Computed values

According to r2SCAN+rVV10 shifted to the HSE06 gap, C₂H₁₆N₄O₁₈P₂U₂ [P-1, No. 2] has a refractive index at 38° from [001] at a wavelength of 589 nm of 1.67, an index of refraction at 19° to the a-axis for a wavelength of 589 nm of 1.69 and a refractive index n at 48° from [010] (λ = 589 nm) of 1.71.